Simulation summary

With PET-OMAD-S (machine-learned potential), we obtain for Zr₄CuRh (space group P4/mmm) a volume of 18.7 Å³ per atom.
With vdW-DF2, we obtain for Mg₂La₂Ag₂Si₃Ge (space group C2) a volume of 22.6 Å³ per atom.